Calculated properties

PBEsol gives the (110) surface of rock-salt InP (space group Fm-3m) (9.7 Å film) a surface energy of 0.77 J/m2. In the lab, InP (F-43m) shows a surface energy of 0.86 J/m² ((110) face, fracture surface energy).

PBE+D3 gives the (001) surface of rock-salt NaBr (space group Fm-3m) (11.8 Å film) (remark: doubtful: it includes the strain energy of another functional's geometry) a surface energy of 0.27 J/m2. As measured, it has a surface energy of 0.178 J/m² ((001) face, extrapolated to 0 K, cleavage or contact angle).

SCAN gives the (001) surface of rock-salt MgSe (space group Fm-3m) (5.4 Å film) (remark: doubtful: it includes the strain energy of another functional's geometry) a surface energy of 0.35 J/m2.

LDA gives the (100) face of ordered Sc0.6Ga0.4N (space group C2/m, no. 12) (3.5 Å film) a surface energy of 2.05 J/m2.

SevenNet-0 (machine-learned potential) gives the (110) surface of PdNi3 (space group Pmmm) (4.1 Å film) a surface energy of 1.41 J/m2.

PBEsol predicts that the (11-20) surface of SnSi2CGe2 (space group P3m1) (3.8 Å film) has a surface energy of 0.93 J/m2.

PET-OMat-S (machine-learned potential) predicts that the (111) face of Cl6Cs2Ta (space group Fm-3m, no. 225) (6.1 Å film) has a surface energy of 0.05 J/m2.

PBE gives the (110) face of Cs2F6Ge (space group Fm-3m, no. 225) (13.0 Å film) a surface energy of 0.13 J/m2.

vdW-DF2 gives the (100) surface of WGeSi (space group Cmmm) (9.3 Å film) (remark: doubtful: it includes the strain energy of another functional's geometry) a surface energy of 1.29 J/m2.

PW91 gives the (0001) face of beta-N4Si3 (5.9 Å film) (remark: doubtful: it includes the strain energy of another functional's geometry) a surface energy of 2.62 J/m2. Measurements on N4Si3 (phase not stated) find a mean surface energy of 1.8 J/m² (clean powder surface).

PBEsol predicts that the (110) face of CNTi2 (space group P4/mmm, no. 123) (8.5 Å film) has a surface energy of 1.62 J/m2.

PET-OMat-S (machine-learned potential) gives the (001) face of B1 LaS (8.7 Å film) a surface energy of 0.49 J/m2.

PBEsol predicts that the (010) face of C3NbTa2 (space group Immm, no. 71) (4.4 Å film) has a surface energy of 1.95 J/m2.

PET-OMat-S (machine-learned potential) predicts that the (001) face of clausthalite (PbSe) (15.4 Å film) has a surface energy of 0.18 J/m2.

Tersoff (force field) predicts that the (11-20) face of CSi3 (space group R3m, no. 160) (8.3 Å film) has a surface energy of 1.15 J/m2.

PET-OMat-S (machine-learned potential) gives the (110) face of HfN3Ti2 (space group I4/mmm, no. 139) (6.5 Å film) a surface energy of 1.11 J/m2.